Task: estimate the r2SCAN+rVV10 result for a surface Al atom (bonded to 5 O, and to N of the adsorbate; 1.9 Å below the adsorbate-free surface's top heavy atom) beside intact adsorbed (3-aminopropyl)triethoxysilane on a-Al<sub>2</sub>O<sub>3</sub> (7.2 OH/nm²) (coverage 0.45 per nm²) (remark: one small patch, and a learned potential made the glass; the surface is metastable, as it has a lower form).
Answer: length of the shortest aluminum–oxygen bond 1.83 Å, length of the longest aluminum–oxygen bond 2.16 Å and bond length between surface Al and adsorbate N 2.01 Å